Calculations on AsH$_{3}$Mg$_{3}$ in Pm$\bar{3}$m, no. 221 (using the Mg$_{3}$PH$_{3}$ cell parameters) with GGA-PBEsol yield a computed electronic band gap of 2.08 eV.